| Compound | Symmetry | experiment | Functional | Result |
|---|---|---|---|---|
| PdTiSi2 | P2_1/m | - | PBE | lattice constant a 4.918 Å; lattice constant b 3.540 Å; lattice constant c 7.008 Å; density 5.740 g/cm³; mean distance to the nearest neighbour 2.442 Å; β of the conventional cell 93.77 ° |
| ZnTe | P6_422 | ZnTe (zincblende, F-43m): density = 5.636 g/cm³ | PBEsol | lattice constant a 4.263 Å; lattice constant c 9.559 Å; density 6.390 g/cm³; mean distance to the nearest neighbour 2.661 Å; shortest distance between two atoms 2.661 Å |